[r2SCAN+U] RbMnGaF6 [P312]: shortest Ga–F bond length = 1.90 angstrom, shortest Mn–F bond length = 2.13 angstrom, shortest Rb–F bond length = 2.81 angstrom
[r2SCAN meta-GGA] Y3Mg2Ir3Zn [Amm2]: shortest Ir–Zn bond length = 2.62 angstrom, shortest Mg–Ir bond length = 2.68 angstrom, shortest Y–Ir bond length = 2.88 angstrom
[r2SCAN+rVV10] Na2PaSnSe4 [P2/m]: shortest Pa–Se bond length = 2.82 angstrom, shortest Sn–Se bond length = 2.97 angstrom, shortest Na–Se bond length = 2.99 angstrom
[r2SCAN meta-GGA] TaNb4V [P-3m1]: nearest-neighbour spacing d(Nb–Nb) = 2.80 angstrom, shortest Ta–V bond length = 2.84 angstrom
[r2SCAN meta-GGA] Ir2CrAl [I4/mmm]: shortest Ir–Al bond length = 2.62 angstrom, shortest Ir–Cr bond length = 2.62 angstrom
[r2SCAN meta-GGA] Cu5ZnP [P4/mmm]: shortest Cu–P bond length = 2.32 angstrom, nearest-neighbour spacing d(Cu–Cu) = 2.56 angstrom, shortest Cu–Zn bond length = 2.56 angstrom
[r2SCAN meta-GGA] CaIr5P2 [Immm]: shortest Ir–P bond length = 2.24 angstrom, shortest Ca–P bond length = 3.06 angstrom
[r2SCAN+rVV10] Sr4NCl5 [C2/m]: shortest Sr–N bond length = 2.66 angstrom, shortest Sr–Cl bond length = 2.83 angstrom